{"compound": "cubic ordered Mg2Si0.25Ge0.75", "space_group": "Pm-3m, #221", "system": "neutral V_Mg, 24-atom cell, μ_i = μ_i(pure element)", "method": "SevenNet-0 (machine-learned potential)", "formation energy [eV]": 1.3}
{"compound": "orthorhombic ordered Mg0.5Cd0.5S0.5Se0.5", "space_group": "Pmm2, #25", "system": "neutral S_Se, 32-atom cell, μ_i = μ_i(pure element)", "method": "PBE", "remark": "doubtful: it includes the strain energy of another functional's geometry", "formation energy [eV]": -0.4}
{"compound": "monoclinic SrLa2P2Cl2", "space_group": "Cc, #9", "system": "neutral V_La (site 2 of 2), 28-atom cell, μ_i = μ_i(pure element)", "method": "WC", "remark": "doubtful: it includes the strain energy of another functional's geometry", "formation energy [eV]": 4.0}
{"compound": "trigonal BaI2", "space_group": "P31m, #157", "system": "neutral V_Ba (site 2 of 2), supercell size: 27 atoms, chemical potential limit: Ba-rich", "method": "MACE-MPA-0 (machine-learned potential)", "formation energy [eV]": 5.6}